Computed values

Calculations on antifluorite sodium telluride (111) (4.1 Å film) with PBE0@PBE yield an E_vac − E_CBM of 1.33 eV. Calculations on a two-dimensional structure of arsenic trisulfide (P-1) (2 layers) with HSE06@PBE yield an E_vac − E_CBM of 3.30 eV. Calculations on the (001) surface of NaGdO2 (I41/amd) (5.3 Å film) with DFT-PBE yield an E_vac − E_CBM of 1.62 eV. Calculations on a two-dimensional structure of ordered SnSe1.25S0.75 (Cm) (1 layer) with vdW-DF2 (remark: doubtful) yield an E_vac − E_CBM of 5.56 eV.